Simulation summary

- LaYScAlO₆ (I4̄), fixed LaBiScAlO₆ cell: GGA-PBEsol average nearest-neighbour interatomic distance 2.026 Å, average Y-site bond length (8 nearest neighbors) 2.538 Å
- Ba3AlAs3 (Cmce), +0.75% shear strain between [010] and [001]: GGA-PBE average nearest-neighbour interatomic distance 2.882 Å, shortest As–neighbor distance in the first coordination shell 2.534 Å, longest As bond length in the first coordination shell 2.548 Å
- CoPdBr₄, nanosheet: GGA-PBEsol average nearest-neighbour interatomic distance 2.526 Å, height difference Δz between the highest and lowest atoms 2.860 Å, unit cell dimension a 3.679 Å, b-axis length 6.434 Å, average Pd-site bond length (6 nearest neighbors) 2.599 Å
- pyrochlore cadmium pyroantimonate, biaxially strained by -3% in the (001) plane, cell otherwise fixed: GGA-PBE average nearest-neighbour interatomic distance 2.034 Å, shortest O–neighbor distance in the first coordination shell 1.958 Å, longest O bond length in the first coordination shell 2.217 Å
- silicon(IV) selenide (SiSe₂) (C2), biaxially strained by +2% in the (001) plane, cell otherwise fixed: GGA-PBEsol average nearest-neighbour interatomic distance 2.302 Å, shortest Si–neighbor distance in the first coordination shell 2.277 Å, longest Si bond length in the first coordination shell 2.337 Å
- In₂GaP₃ (P3m1), +2.4% shear deformation between [11̄00] and [112̄0]: GGA-PBEsol average nearest-neighbour interatomic distance 2.441 Å, shortest Ga–neighbor distance in the first coordination shell 2.350 Å, longest Ga bond length in the first coordination shell 2.459 Å
- Ti2Mo9Cu (C2/m), +1.12% shear strain between [100] and [001]: GGA-PBEsol average nearest-neighbour interatomic distance 2.650 Å, shortest Ti–neighbor distance in the first coordination shell 2.647 Å, longest Ti bond length in the first coordination shell 3.189 Å
- Fe₃Co₄Ni₂Ge₃ (P3̄m1), fixed Fe₃Co₄Ni₂Si₃ cell: GGA-PBE average nearest-neighbour interatomic distance 2.418 Å, average distance from the Ge site to the atoms in its nearest-neighbour shell 2.560 Å
- CsAlSiO4 (Pna21), +2.4% shear strain between [010] and [001]: GGA-PBEsol average nearest-neighbour interatomic distance 1.853 Å, shortest Al–neighbor distance in the first coordination shell 1.742 Å, longest Al bond length in the first coordination shell 1.774 Å
- RbSbP₂ (Fd3̄m), fixed CsSbP₂ cell: GGA-PBE average nearest-neighbour interatomic distance 3.059 Å, average Rb-site bond length (20 nearest neighbors) 4.852 Å
- KH₂PO₃S (Cm), biaxially strained by +1% in the (010) plane, cell otherwise fixed: GGA-PBEsol average nearest-neighbour interatomic distance 1.508 Å, shortest P–neighbor distance in the first coordination shell 1.555 Å, longest P bond length in the first coordination shell 1.583 Å
- InGa₂AlO₆ (R3), [11̄00] axis strained by -2.25%, remaining dimensions unchanged: LDA average nearest-neighbour interatomic distance 1.902 Å, shortest Ga–neighbor distance in the first coordination shell 1.888 Å, longest Ga bond length in the first coordination shell 2.095 Å